Computed values

Compound & Symmetry & System & Functional & Remark & Result \\
\hline
CoCrPt$_{6}$ & P4mm, tetragonal & -2% biaxial strain in the (001) plane & HSE06 & - & density of states within about 0.4 eV of the Fermi energy 0.601 states/eV per atom; highest spin magnetic moment among all atomic sites 3.513 μB \\
TaNb5C6 & R32 & -1.5% biaxial strain in the (0001) plane, other dimensions held & r²SCAN & - & density of states within about 0.4 eV of the Fermi energy 0.393 states/eV per atom; strain-induced change in total energy 11.57 meV atom⁻¹; average in-plane stress (σ$_{xx}$ + σ$_{yy}$)/2 (tensile > 0) -9.639 GPa \\
PtPd2Mg & P4/mmm & - & TM & - & density of states within about 0.4 eV of the Fermi energy 0.826 states/eV per atom \\
C16H4Cl4Bi4 & P-1 & - & rVV10 & - & density of states within about 0.4 eV of the Fermi energy 0.080 states/eV per atom \\
Au$_{2}$P$_{4}$Pb$_{3}$Zn$_{2}$ & P$\bar{3}$m1, trigonal & - & rSCAN & - & density of states within about 0.4 eV of the Fermi energy 0.182 states/eV per atom \\
monoclinic HfZrTiNi$_4$As$_3$P & Pm, no. 6 & +1% (001) biaxial strain & PBEsol & doubtful: the average over energy may be far from the value at the Fermi level itself, and can even change the other way & density of states within about 0.4 eV of the Fermi energy 0.416 states/eV per atom \\
ordered Cu$_{5}$Al$_{0.5}$In$_{0.5}$ & P$\bar{6}$2m, hexagonal & - & LAK & - & density of states within about 0.4 eV of the Fermi energy 0.267 states/eV per atom \\
Bi$_{2}$Ge$_{3}$Te$_{6}$ & R3m, rhombohedral & +1.5% uniaxial strain along [11-20] & HSE12 & - & density of states within about 0.4 eV of the Fermi energy 0.139 states/eV per atom \\